First-principles data

According to r2SCAN + T-matrix, an O interstitial defect in GaAs (charge -2) (remark: not checked against measurements; the defect's scattering is probably a little low; a charged defect's resonance can depend on the cell's size) has a f_res,min from the phonon scattering phase shifts, sharp or broad resonance of 2.6 THz.
At the PBEsol (partly with r2SCAN force constants) + T-matrix level, Sb on P's site in zinc-blende AlP (F-43m) (neutral) (remark: not checked against measurements) shows a f_res,min from the phonon scattering phase shifts, sharp or broad resonance of 2.3 THz.
According to r2SCAN + T-matrix, a Cl-on-N substitution in BN (F-43m) (charge +2) (remark: not checked against measurements; the defect's scattering is probably a little low; a charged defect's resonance can depend on the cell's size) has a f_res,min from the phonon scattering phase shifts, sharp or broad resonance of 12 THz.
At the r2SCAN + T-matrix level, a Se-on-C substitution in 4H-SiC (P63mc) (4H polytype, hexagonal (h) C site, neutral) (remark: not checked against measurements) shows a f_res,min from the phonon scattering phase shifts, sharp or broad resonance of 5.4 THz.
At the PBEsol (partly with r2SCAN force constants) + T-matrix level, Mg on Si's site in zinc-blende GeSi (F-43m) (ordered model, neutral, 2 unpaired electrons) (remark: not checked against measurements; leaves out scattering by the defect's spin or reorientation; the change in the bonds probably reaches beyond the atoms calculated; rough, as its electronic state depends on the k-points; the real, disordered material conducts heat much less well) shows a f_res,min from the phonon scattering phase shifts, sharp or broad resonance of 1.8 THz.
According to r2SCAN + T-matrix, an As-on-O substitution in baddeleyite-type HfO2 (threefold O site, charge -1, As relaxed off the site) (remark: not checked against measurements; the defect's scattering is probably a little low; a charged defect's resonance can depend on the cell's size; the host's anharmonic force constants fit less well than usual) has a f_res,min from the phonon scattering phase shifts, sharp or broad resonance of 2.2 THz.
At the PBEsol (partly with r2SCAN force constants) + T-matrix level, a K-on-Al substitution in α-Al2O3 (R-3c) (charge -2, K relaxed off the site) (remark: not checked against measurements; the defect's scattering is probably a little low; a charged defect's resonance can depend on the cell's size) shows a f_res,min from the phonon scattering phase shifts, sharp or broad resonance of 4.4 THz.
At the r2SCAN + T-matrix level, Sn on Si's site in β-Si3N4 (P63/m) (neutral) (remark: not checked against measurements; this method makes the pure crystal's conductivity far too high) shows a f_res,min from the phonon scattering phase shifts, sharp or broad resonance of 4.0 THz.
At the PBEsol (partly with r2SCAN force constants) + T-matrix level, a Re-on-In substitution in ZnInGaO4 (R3m) (ordered model, charge +1, 3 unpaired electrons) (remark: not checked against measurements; the defect's scattering is probably a little low; a charged defect's resonance can depend on the cell's size; leaves out scattering by the defect's spin or reorientation; the real, disordered material conducts heat much less well) shows a f_res,min from the phonon scattering phase shifts, sharp or broad resonance of 2.4 THz.
At the r2SCAN + T-matrix level, a F-on-P substitution in InP (charge +2, F relaxed off the site) (remark: not checked against measurements; the defect's scattering is probably a little low; a charged defect's resonance can depend on the cell's size; rough, as a distortion around the defect is nearly unstable) shows a f_res,min from the phonon scattering phase shifts, sharp or broad resonance of 1.2 THz.
At the r2SCAN + T-matrix level, a P interstitial defect in AlN (charge -1) (remark: not checked against measurements; the defect's scattering is probably a little low; a charged defect's resonance can depend on the cell's size) shows a f_res,min from the phonon scattering phase shifts, sharp or broad resonance of 2.7 THz.
According to PBEsol (partly with r2SCAN force constants) + T-matrix, an As-on-O substitution in ZnO (charge -1) (remark: not checked against measurements; the defect's scattering is probably a little low; a charged defect's resonance can depend on the cell's size) has a f_res,min from the phonon scattering phase shifts, sharp or broad resonance of 1.9 THz.
At the PBEsol (partly with r2SCAN force constants) + T-matrix level, an As-on-Ga substitution in corundum-type Ga2O3 (neutral) (remark: not checked against measurements) shows a f_res,min from the phonon scattering phase shifts, sharp or broad resonance of 3.3 THz.
According to HSE06 (partly with r2SCAN force constants) + T-matrix, Fe on a lattice site in diamond (C) (neutral) (remark: not checked against measurements; from a small supercell, whose images affect the defect strongly) has a f_res,min from the phonon scattering phase shifts, sharp or broad resonance of 8.8 THz.
According to PBEsol (partly with r2SCAN force constants) + T-matrix, Se on O's site in bixbyite In2O3 (Ia-3) (neutral) (remark: not checked against measurements) has a f_res,min from the phonon scattering phase shifts, sharp or broad resonance of 2.0 THz.
According to HSE06 (partly with r2SCAN force constants) + T-matrix, a vacancy on As's site in zinc-blende InAs (F-43m) (charge +1) (remark: not checked against measurements; the defect's scattering is probably a little low; a charged defect's resonance can depend on the cell's size; a lower structure may have been missed; this charge state may not be the stable one) has a f_res,min from the phonon scattering phase shifts, sharp or broad resonance of 1.1 THz.